Ge2BiSc3Te8 in Pm, +1% uniaxial strain along [010] | r2SCAN+rVV10 | lattice constant a 7.192 Å | unit-cell edge length b 4.176 Å | length of lattice vector c 14.46 Å | ρ_calc 5.859 g/cm^3 | mean nearest-neighbour (NN) spacing 2.879 Å | minimum first-shell distance around Te 2.793 Å
tellurium hexafluoride (TeF6) in Im-3m, at p = 6 GPa | HSE06+D3 | lattice constant a 5.876 Å | ρ_calc 3.954 g/cm^3 | mean nearest-neighbour (NN) spacing 1.811 Å | average distance from the Te site to its 6 nearest neighbors 1.811 Å; vs observed: TeF6 (phase not stated) at ambient pressure: density = 4.006 g/cm³ (82 K, solidified gas)